Calculated properties

Calculations on Ti2CoRuPt2Al2 in C222 with rSCAN yield a DOS near E_F (about ±0.4 eV) of 0.418 states/eV per atom, a degree of spin polarisation around E_F of 7.34 % and a maximum site-projected spin moment of 1.620 μB.